DFT results

## α-quartz SiO2(0001), bare and siloxane-reconstructed, band of the symmetric Si-C stretch of CH3 bonded to Si (mixed with the motion of the slab's own bonds; one mode per cell) at the reacting site after the step SiMe3(NMe2) → SiMe3* + NMe2*, 1.4 nm² supercell
DFT (PBEsol) results
remark: the product may have lower forms
mean length of the bonds involved in the stretch: 1.864 Å

## polar orthorhombic HfO2 (Pca21), H-Sc pair (H_i–Sc_Hf), charge 0, C1 symmetry, local vibrational mode: the 2nd highest of 3, a bend or wag of H across its bond to O
r2SCAN meta-GGA results
fractional contribution of the defect's hydrogen atom to the kinetic energy of the mode: 0.89
mode kinetic energy fraction on O at 0.97 Å from the defect's H: 0.04

## Ta5N6 (P63/mcm), Pt interstitial defect (Pt_i)
r2SCAN meta-GGA results
partial charge on platinum from Bader analysis: 0.02 e
local magnetic moment on Pt: 0 μB
trace of the relaxation volume tensor: 16.6 Å³
d_min(Pt-N): 1.92 Å

## self-supported h-BN sheet one atomic layer thick, one impact of a neutral 5 eV H atom, incident along the normal, on a line that passes 0.71 Å from B at the top and 0.73 Å from N at the top, slab at 0 K, at the moment of the greatest force on the projectile
r²SCAN molecular dynamics results
remark: one trajectory, not a mean
force acting on the projectile: 14.8 eV/Å
distance between the projectile and the nearest B atom: 0.95 Å
signed depth of the projectile from the uppermost host atom (positive downward): -0.63 Å
projectile kinetic energy: 0.11 eV

## Si(110) with a full monolayer of atomic H in atop positions, ordered monolayer of the alkyne C12H5F17 (Si-H* + R-C≡CH → Si-CH=CHR*, R = 1H,1H,2H,2H-perfluorodecyl), 2.39 molecules/nm², 1 per cell
rev-vdW-DF2 results
remark: this kind of calculation missed its lab check
monolayer thickness d between the uppermost atoms of the uncoated substrate and of the molecules, neglecting H: 11.5 Å

## shorted MIM capacitor with a wurtzite AlN(0001) dielectric and Pt(111) electrodes, 8 cation planes thick, fcc Pt strained to fit the film, abrupt single-domain model, with 1 N added for each outermost cation at its top interface, polarized away from the top interface
PBEsol on r²SCAN+rVV10 geometries results
remark: not checked against measurements; an electrode reconstructed
through-thickness electric field in the film (positive along P, negative against it): -2.8 MV/cm

## short-circuited Rh/o-Hf0.5Zr0.5O2/Rh heterostructure (polar Pca2_1 phase, all layers (111)-oriented), 6 cation planes thick, ordered alloy, fcc Rh strained to fit the film, abrupt single-domain model, polarization counted from cubic fluorite, with 1/2 N added for each outermost cation at its top interface, polarized toward the top interface
LDA on r²SCAN+rVV10 geometries results
remark: not checked against measurements; includes any change in the interface's reconstruction
ΔE vs. the stoichiometric interface (ref. N2, 0 K, uncorrected): -0.65 eV per N added

## polar orthorhombic (Pca21) Hf0.5Zr0.5O2 with Tm on 6.25% of the cation sites and compensating vacancies on 1.56% of the O sites, cell and ions relaxed to zero stress, single Hf15Zr15Tm2O63 SQS cell, single-domain state, 1 along the long axis, 3 along P measured from the fluorite phase
r2SCAN meta-GGA results
remark: not checked against measurements
elastic stiffness C44: 85 GPa
elastic stiffness C55: 78 GPa
elastic stiffness C66: 115 GPa

## O vacancy in the vicinity of the a-SiO2/a-HfO2 interface (model no. 2), 5.4 Å into the amorphous HfO2 from interface 1, total charge 0, reaction: among the atoms of the O vacancy + H2, a step that breaks Hf-H, Hf-H, Hf-H and Hf-O and forms Hf-H, Hf-H, Hf-O, Hf-H and Hf-O
HISS + transition-state theory with a kT/h prefactor results
remark: one path at one site in one model; a more direct path may be much lower; not checked against measurements
log10 of the ZPE-corrected forward rate constant in s⁻¹ at 125 °C: -2.8
log10 of the ZPE-corrected forward rate constant in s⁻¹ at 400 °C: 3.9
log10 kr (s⁻¹, ZPE-corrected, T = 125 °C): -2.1
log10 kr (s⁻¹, ZPE-corrected, T = 400 °C): 4.2

## amorphous In-Ga oxide (In:Ga = 1:5), Ga atom (bonded to 4 O at 1.82 to 1.89 Å) (the 4th highest in coupling of 5 such), defect-free, quenched sample 6
r²SCAN with semicore states results
remark: such values missed their lab check; a learned potential made the glass
⁷¹Ga quadrupolar coupling constant C_Q: -16.9 MHz

## rutile GeO2 (P42/mnm), N on O's site, net spin 0 μB at charge +5 and 1 μB at charge +4, in a metastable form at charge +5
HSE06 hybrid DFT results
remark: it has rearranged away from the named sites; the same atoms are lower as another defect; an unsure charge correction; such values missed their lab check
full width at half maximum of the emission band at 0 K for electron capture at charge +5: 0.67 eV

## amorphous indium gallium zinc oxide with an atomic ratio of In:Ga:Zn = 3:2:1, Ga atom (with a share of the trapped electrons; neighbours O at 1.85, 1.90 and 1.91 Å; nearest metal Ga at 2.38 Å; 1.56 Å from the defect) at an O vacancy holding one H (charge -1; as H on metal; the missing O was bonded to 2 In and 2 Ga; nearest metals Ga at 1.6 Å, Ga at 1.7 Å, In at 2.5 Å, In at 2.9 Å and In at 3.5 Å)
r2SCAN meta-GGA results
remark: a learned potential made the glass; metals trap two of the electrons, and in HSE06 such forms are almost never as stable as charge +1; includes a lasting rearrangement of the glass
gain ΔNs in sphere-integrated s-state occupation, referenced to the same atom in the defect-free system: 0.09